Formula	Space group	Case	Theory	Displacement of the S atom from the nearest ideal Si lattice site [angstrom]
TiSi₂	Fddd	S on Si's site near Si on Ti's site, with a the shortest axis and c the longest	DFT-r2SCAN	0.14